Computed values

At the rev-vdW-DF2 level, Ir(EtCp) adsorbed on Al/Ir-terminated IrAl(110) shows a shortest Ir–Al bond length between adsorbate and surface of 2.42 Å, a shortest bond from adsorbate Ir to surface Ir of 2.72 Å, a longest C–C bond in the adsorbed species of 1.53 Å and a d_max(Ir-C) within the adsorbate of 2.28 Å.